DFT results

PBEsol gives the neutral O_i defect in gillardite (H6Cu3NiO6Cl2) (36-atom simulation cell) a density of states N(E) averaged over approximately E_F ± 0.4 eV of 0.294 states/eV per atom, a spin polarisation near the Fermi level of 17.89 %, a total spin moment m_s of the cell of 2.083 μ_B and a highest spin moment of any atom of 1.433 μ_B.

PBEsol gives a (100)-oriented surface of orthorhombic Pd2MgCa2 (Immm, #71) (slab thickness = 6.5 Å) an electron work function of 3.53 eV.

r²SCAN gives hexagonal In3Au2PtY3 (P-62m, #189) a formation enthalpy of -0.98 eV per atom.

MS0 gives Sc2Cu2Hf2AsS7 (P1) (close pair) (remark: doubtful: it includes the strain energy of another functional's geometry) a pair binding energy (negative = bound) of -1.109 eV.

LDA predicts that a (110)-oriented film of BiAuPd2 (~9 Å thick, outermost Au replaced by Cu) has an electron work function of 4.67 eV.

HSEsol gives a (100)-oriented surface of tetragonal AlNiTi2 (I4/mmm, #139) (slab thickness = 6.2 Å) (remark: doubtful: it includes the strain energy of another functional's geometry) a specific surface energy of 2.10 J/m2.

r²SCAN gives the Cl_F defect in cubic ZnPbRb2F6 (Fm-3m, #225) (1 out of 24) a substitution energy of 2.22 eV.

HISS gives the (100) surface of Ca4ZnO5 (I4) (11.0 Å film) a calculated direct gap E_g,dir of 4.481 eV.

BEEF-vdW gives Fe substituting for Pt in TaPtCuZn (F-43m) (1 in 8) (remark: doubtful: it includes the strain energy of another functional's geometry) a substitution energy of 1.43 eV.

HSE06 predicts that rock-salt GaTe (Fm-3m, #225) (remark: doubtful: it includes the strain energy of another functional's geometry) has a formation enthalpy of -0.24 eV per atom. In experiments on GaTe (C2/m), the formation enthalpy is -78.8 kJ/mol (298 K, calorimetry).

MS-PBEl predicts that the Re_Cd defect in rhombohedral SnCdO3 (1 out of 8) (remark: doubtful: it includes the strain energy of another functional's geometry) has a substitution energy of 3.79 eV.

LDA gives the Bi_Mn defect in L12 Pt3Mn (1 out of 8) (remark: doubtful: it includes the strain energy of another functional's geometry) a substitution energy of 1.21 eV.